We ran DFT-LDA on rhombohedral Li₄Ge₄As₃P (space group R3m, no. 160) (remark: doubtful: it includes the strain energy of another functional's geometry) and found that its ΔH_mix relative to LiGeP (R3m) and LiGeAs (R3m) is 2.679 meV/atom.